Sr3Ca2ZnN3Cl3 [Cm] by vdW-DF-cx → cell volume per atom 19.9 Å³/atom
Au2GeSe3 [Imm2] by GGA-PBEsol → cell volume per atom 24.8 Å³/atom